First-principles data

At the HISS level, an O vacancy near the interface of Al2O3 on Si(001) (0.2 Å into the amorphous Al2O3 from interface 1, the upper (001) face of Si against Al2O3, total charge 0, reaction: among the atoms of the O vacancy + H2, a step that breaks Si-Si, Al-O, O-Al, O-Al and H-H and forms Si-H, Si-H, Si-H and Al-H) (remark: one path at one site in one model; not checked against measurements) shows a ΔE = E_final − E_initial of 0.61 eV.
At the HISS level, a Si dangling bond (backed by three Si, a centre of the Pb family) near the interface of SiO2/Si(001) interface (model 2) (1.2 Å into the Si from interface 2, total charge 0, reaction: Si-H + H2O → Si-OH + H2) (remark: one path at one site in one model; not checked against measurements) shows a ΔE = E_final − E_initial of -0.24 eV.
At the HISS level, an O vacancy near the interface of monoclinic HfO2(001) on amorphous SiO2 (5.9 Å into the monoclinic HfO2 from interface 1, total charge 0, reaction: among the atoms of the O vacancy + H2, a step that breaks Hf-H, Hf-H and Hf-H and forms Hf-H and Hf-H) (remark: one path at one site in one model; not checked against measurements) shows a ΔE = E_final − E_initial of 0.12 eV.
At the HISS level, a Ge dangling bond with three Ge back-bonds in the near-interface region of Ge(001) covered by GeO2 (0.9 Å into the Ge from interface 1, total charge +1, reaction: Ge-H + H in a bond of the channel → bare Ge + H2) (remark: one path at one site in one model; an end point may not be fully relaxed; the path dips below its end; the reactants have a lower arrangement; not checked against measurements) shows a ΔE = E_final − E_initial of 0.27 eV.
According to HSE, a-SiO2/a-InGaZnO4 interface with a nearby oxygen vacancy (1.6 Å into the amorphous SiO2 from interface 1, total charge +2, reaction: H in the O vacancy + H on a nearby anion → the vacancy + H2) (remark: one path at one site in one model; an end point may not be fully relaxed; may include a change elsewhere in the stack; the path dips below its start; not checked against measurements) has a ΔE = E_final − E_initial of 0.86 eV.
At the HISS level, a regular Hf-O bond near the interface of amorphous HfO2 on amorphous InGaZn4O7 (0.9 Å into the amorphous HfO2 from interface 1, total charge 0, reaction: Hf-O + H2 → Hf-H + H-O) (remark: one path at one site in one model; an end point may not be fully relaxed; the path dips below its start; not checked against measurements) shows a ΔE = E_final − E_initial of 0.02 eV.
At the HISS level, a near-interface Si dangling bond with two C and one N back-bonds at nitrided SiO₂ on 4H-SiC(112̄0) (0.6 Å into the 4H-SiC from interface 1, total charge -1, reaction: Si-H + H in a bond of the channel → bare Si + H2) (remark: one path at one site in one model; the same calculation in HSE06 missed its lab check) shows a ΔE = E_final − E_initial of -1.31 eV.
According to HISS, an N vacancy near the interface of Al2O3 on GaN(0001) (1.5 Å into the GaN from interface 1, the Ga face, (0001), of GaN against Al2O3, total charge +2, reaction: H in the N vacancy → the vacancy + H on a nearby anion) (remark: one path at one site in one model; not checked against measurements) has a ΔE = E_final − E_initial of 0.21 eV.
At the r²SCAN level, an N DB with three Ga back bonds near the Al2O3/(0001) Al0.25Ga0.75N interface (1.0 Å into the Al0.25Ga0.75N from interface 2, the N face, (000-1), of Al0.25Ga0.75N against Al2O3, total charge 0, reaction: N• + H2 → N-H + H) (remark: one path at one site in one model; the start was held apart, and is no minimum; not checked against measurements) shows a ΔE = E_final − E_initial of -0.51 eV.
According to r²SCAN, regular Si–Si bond near the Si(001)/Si4O5N2 interface (1.0 Å into the Si from interface 1, total charge +1, reaction: among the atoms of Si-H-Si, a step that breaks Si-H and Si-H and forms Si-Si and O-H) (remark: one path at one site in one model; the products have a lower arrangement; not checked against measurements) has a ΔE = E_final − E_initial of 1.40 eV.
At the r²SCAN level, a near-interface Si dangling-bond defect (two Ge neighbors, one O neighbor) in HfO2/SiO2/strained Si0.75Ge0.25(001) (lattice-matched in plane to Si) (0.4 Å into the Si0.75Ge0.25 from interface 4, the lower (001) face of Si0.75Ge0.25 against SiO2, total charge 0, reaction: among the atoms of Si• + H2S, a step that breaks Hf-S and forms Si-S and Hf-H) (remark: one path at one site in one model; not checked against measurements) shows a ΔE = E_final − E_initial of 0.43 eV.
At the r²SCAN level, normal Ga-O bond near the interface of a-Al2O3 on a-InGaZnO4 (2.3 Å into the amorphous InGaZnO4 from interface 1, total charge 0, reaction: among the atoms of Ga-O + H2, a step that breaks Ga-O, In-O, In-O, In-O, Zn-O, Zn-O, Zn-O, O-Al and H-H and forms In-O, In-O, Zn-O, Zn-H, Zn-O, O-H and O-Al) (remark: one path at one site in one model; may include a change elsewhere in the stack; not checked against measurements) shows a ΔE = E_final − E_initial of 0.68 eV.
According to RPBE, normal Zn-O bond near the interface of a-Al2O3 on a-InGaZn4O7 (0.2 Å into the amorphous Al2O3 from interface 1, total charge 0, reaction: among the atoms of Zn-O + HF, a step that breaks Zn-O, O-H, O-Al, Al-O, Al-O, Al-O, Al-O and F-H and forms Ga-O, O-Al, O-Al, O-Al, Al-O, Al-F, Al-O, Al-O, Al-O, Al-F, Al-O and O-H) (remark: one path at one site in one model; an end point may not be fully relaxed; the path dips below its start; the products have a lower arrangement; not checked against measurements) has a ΔE = E_final − E_initial of -0.45 eV.
At the LC-ωPBE level, a threefold-coordinated Si atom with one dangling bond and three O neighbours, near the interface between SiO2 and Si0.5Ge0.5(001) strained to the Si lattice (3.6 Å into the amorphous SiO2 from interface 2, total charge 0, reaction: Si• + H2O → Si-OH + H) (remark: one path at one site in one model; an end point may not be fully relaxed; the path dips below its start; the path dips below its end; not checked against measurements) shows a ΔE = E_final − E_initial of -0.36 eV.
At the HSE level, a Ge dangling bond with three Ge back-bonds in the near-interface region of Ge(001) covered by Al2O3 (0.7 Å into the Ge from interface 1, the upper (001) face of Ge against Al2O3, total charge +1, reaction: Ge-H + H on an anion → bare Ge + H2) (remark: one path at one site in one model; the atom ends bonded to another, not bare; an end point may not be fully relaxed; the reactants have a lower arrangement; not checked against measurements) shows a ΔE = E_final − E_initial of 0.90 eV.
At the r²SCAN level, an N DB with three Ga back bonds near the Si3N4/(1-100) GaN interface (1.0 Å into the GaN from interface 2, total charge 0, reaction: N• + H2 → N-H + H) (remark: one path at one site in one model; the start was held apart, and is no minimum; not checked against measurements) shows a ΔE = E_final − E_initial of -1.00 eV.
According to r2SCAN+rVV10, normal Ga-O bond near the interface of a-Al2O3 on a-In3GaZn2O8 (0.4 Å into the amorphous Al2O3 from interface 1, total charge 0, reaction: Ga-O + NH3 → Ga-NH2 + H-O) (remark: one path at one site in one model; the products have a lower arrangement; not checked against measurements) has a ΔE = E_final − E_initial of 1.48 eV.
At the HSE level, a regular Al-O bond near the interface of amorphous Al2O3 on amorphous SiO2 (0.6 Å into the amorphous Al2O3 from interface 1, total charge 0, reaction: Al-O + H2O → Al-OH + H-O) (remark: one path at one site in one model; the bonds that change differ from those named; an end point may not be fully relaxed; the path dips below its end; not checked against measurements) shows a ΔE = E_final − E_initial of 0.89 eV.
According to HSE, defect-free O site near the all-amorphous interface of HfO2 on InGa3Zn2O8 (2.0 Å into the amorphous HfO2 from interface 1, total charge +1, reaction: O-H → H on another O, sought towards the channel's middle) (remark: one path at one site in one model; the reactants have a lower arrangement; the products have a lower arrangement; not checked against measurements) has a ΔE = E_final − E_initial of -0.56 eV.
According to r2SCAN+rVV10, an As• defect bonded to one each of Al, Ga and In near the Al2O3/In0.5Ga0.5As(001) (As-terminated) interface (1.0 Å into the In0.5Ga0.5As from interface 2, the lower As-terminated (001) face of In0.5Ga0.5As against Al2O3, total charge 0, reaction: As-H + HF → As-F + H2) (remark: one path at one site in one model; an end point may not be fully relaxed; the path dips below its start; not checked against measurements) has a ΔE = E_final − E_initial of 0.88 eV.
At the r²SCAN level, a-HfO2/a-Al2O3 interface with a nearby oxygen vacancy (0.9 Å into the amorphous HfO2 from interface 1, total charge 0, reaction: among the atoms of the O vacancy + H2, a step that breaks Hf-H, Hf-H and Al-H and forms Hf-H, Hf-H and Al-H) (remark: one path at one site in one model; not checked against measurements) shows a ΔE = E_final − E_initial of 0.00 eV.
According to r²SCAN, a threefold-coordinated Si atom with one dangling bond and three O neighbours, near the interface between SiO2 and Si0.75Ge0.25(110) strained to the Si lattice (4.3 Å into the amorphous SiO2 from interface 2, total charge 0, reaction: Si• + H2 → Si-H + H) (remark: one path at one site in one model; the reactants have a lower arrangement; the products have a lower arrangement; the same calculation in HSE06 missed its lab check) has a ΔE = E_final − E_initial of 0.18 eV.
At the RPBE level, an Al dangling bond (backed by three N) near the interface of Si3N4 on the polar faces of Al0.25Ga0.75N (0.7 Å into the Al0.25Ga0.75N from interface 1, the metal face, (0001), of Al0.25Ga0.75N against Si3N4, total charge 0, reaction: among the atoms of Al-H + HF, a step that breaks Al-H and N-H and forms H-H) (remark: one path at one site in one model; not checked against measurements) shows a ΔE = E_final − E_initial of -0.18 eV.
According to RPBE, a regular Zr-O bond near the interface of amorphous ZrO2 on amorphous SiO2 (2.1 Å into the amorphous ZrO2 from interface 1, total charge 0, reaction: Zr-O + H2O → Zr-OH + H-O) (remark: one path at one site in one model; the bonds that change differ from those named; an end point may not be fully relaxed; may include a change elsewhere in the stack; the path dips below its end; not checked against measurements) has a ΔE = E_final − E_initial of 1.02 eV.